{"formula": "orthorhombic calcium dichloride", "sg": "Pnnm", "xc": "PBEsol", "frequency of the lowest Γ-point optical mode (negative values denote imaginary frequencies) [cm^-1]": 42.49, "average high-frequency dielectric constant": 2.882, "n_avg (long-wavelength limit, mean over directions)": 1.698, "experimental value": "refractive index = 1.605 (hydrophilite, at 589 nm)"}
{"formula": "Rb4TiPtBr12", "sg": "P-3m1", "xc": "PET-MAD-S 1.6+D3(BJ) (machine-learned potential)", "frequency of the lowest Γ-point optical mode (negative values denote imaginary frequencies) [cm^-1]": 14.55}
{"formula": "cubic strontium tin oxide", "xc": "PBE", "frequency of the lowest Γ-point optical mode (negative values denote imaginary frequencies) [cm^-1]": 54.71}
{"formula": "GeSi2", "sg": "P3m1", "case": "-3% uniaxial deformation along [0001], cell otherwise fixed", "xc": "PET-OMat-S (machine-learned potential)", "frequency of the lowest Γ-point optical mode (negative values denote imaginary frequencies) [cm^-1]": 69.93}
{"formula": "Hg2CdSeTe2", "sg": "I-4m2", "xc": "Stillinger-Weber (force field)", "frequency of the lowest Γ-point optical mode (negative values denote imaginary frequencies) [cm^-1]": 50.53}
{"formula": "gallium monoselenide", "case": "sheet, +1.5% uniaxial strain along the shortest lattice vector", "xc": "PET-OMAD-S (machine-learned potential)", "frequency of the lowest Γ-point optical mode (negative values denote imaginary frequencies) [cm^-1]": 48.41}
{"formula": "Na2Li2SeTe", "sg": "P4mm", "xc": "PET-OMat-S (machine-learned potential)", "frequency of the lowest Γ-point optical mode (negative values denote imaginary frequencies) [cm^-1]": 83.09}
{"formula": "Bi2O2Se", "sg": "I4/mmm", "xc": "PBEsol", "frequency of the lowest Γ-point optical mode (negative values denote imaginary frequencies) [cm^-1]": 55.52}
{"formula": "Mo3InTe3", "sg": "P63/m", "case": "under uniaxial strain of +2% in the [11-20] direction", "xc": "PBE", "frequency of the lowest Γ-point optical mode (negative values denote imaginary frequencies) [cm^-1]": 26.17}
{"formula": "Mg2CdZn2O5", "sg": "R3m", "xc": "MACE-MPA-0 (machine-learned potential)", "frequency of the lowest Γ-point optical mode (negative values denote imaginary frequencies) [cm^-1]": 45.04}
{"formula": "rock-salt aluminium nitride", "case": "ε_biax = -4.5% in the (110) plane, all other strains zero", "xc": "PBE", "frequency of the lowest Γ-point optical mode (negative values denote imaginary frequencies) [cm^-1]": 513.6}
{"formula": "SiGe", "sg": "P63mc", "case": "-4.5% biaxial strain in the (11-20) plane, other dimensions held", "xc": "PET-OMAD-S (machine-learned potential)", "frequency of the lowest Γ-point optical mode (negative values denote imaginary frequencies) [cm^-1]": 42.74}